## Ba2Bi2O5 (P21/c), -2.4% biaxial strain in the (001) plane
CHGNet 0.3.0 (machine-learned potential) results
elastic strain energy: 4.928 meV per atom
average in-plane normal stress (+ tensile, − compressive): -1.650 GPa

## Mo7CrN8 (Cm), -0.5% biaxial strain in the (001) plane
PBE results
cell length a: 9.867 Å
b-axis lattice constant: 5.687 Å
c: 5.616 Å
density: 8.807 g cm⁻³
average nearest-neighbor distance: 2.117 Å
d_min(Cr–first shell): 2.044 Å